Computed values

DFT-r2SCAN run on amorphous In-Zn oxide (In:Zn = 2:1), Zn atom (bonded to 4 O; 3.02 Å from the defect) at an O vacancy (charge +2; the missing O was bonded to 3 In; nearest metals In at 2.1 Å, In at 2.5 Å, In at 2.8 Å, Zn at 3.0 Å and Zn at 3.3 Å) (remark: such values missed their lab check; a learned potential made the glass; includes a lasting rearrangement of the glass) finished: ⁶⁷Zn quadrupolar coupling constant C_Q = 31.8 MHz, electric-field-gradient (EFG) asymmetry η = 0.28
HSE06-D3(BJ)//r2SCAN+rVV10 run on ScF3(100) at its fivefold site, ligand transfer F* + HCl → Cl* + HF, which hands Cl to a top Sc atom (originally bonded to 5 F), 1.62 nm² cell (remark: r2SCAN+rVV10 missed its lab check on barriers; a barrierless path may exist; a higher saddle may lie on the way; a lower path may exist; a more strongly bound state lies off this path; the saddle covers only a later part of the step; the saddle may be that of another motion) finished: overall barrier height with desorption, max(E_j − E_i) for state j after state i = 0.98 eV